First-principles data

With GGA-PBE, we obtain for tetragonal In$_2$AlSb$_3$ (I$\bar{4}$m2, No. 119) (remark: doubtful) a shear modulus (Hill average) of 20.64 GPa, a Young's modulus (Hill average) of 52.71 GPa, an elastic constant C11 of 69.80 GPa, an elastic constant C12 of 20.41 GPa, an elastic constant C13 of 28.97 GPa and an elastic constant C33 of 58.28 GPa.
Calculations on BeZnSnGeP4 (I-4) with GGA-PBEsol yield a volume of 20 Å³/atom.